{"formula": "uncovered (111) face of rhodium", "case": "surface Rh atom (bonded to 9 Rh, and to W of the adsorbate; 0.1 Å below the adsorbate-free surface's top heavy atom) beside intact adsorbed WCl5, coverage 1.01 per nm²", "xc": "r²SCAN+rVV10", "remark": "includes a rearrangement of the slab; may be in another magnetic state; at best metastable, as a reacted form is lower", "lower end of the Rh–Rh bond-length range [Å]": 2.60, "maximum bond distance r_max(Rh–Rh) [Å]": 2.74, "Rh–W bond length to the adsorbate [Å]": 2.44}